DFT results

1. RbFe4Pa3O12 (space group Amm2, no. 38): r2SCAN+U average volume per atom 14.7 Å3/atom
2. cesium tetrachlorogallate (space group I41/a, no. 88): GGA-PBE E_form -1.57 eV atom⁻¹